Computed values

Within r2SCAN, Na on In's site in zinc-blende InP [F-43m] (net spin 1 μB at charge -1 and 0 μB at charge -2) (remark: such energies were too low in their lab check) is found to have a vertical emission energy if radiative (electron capture at charge -1) of 0.50 eV and a vertical photoionization energy (hole release from charge -1) of 0.53 eV.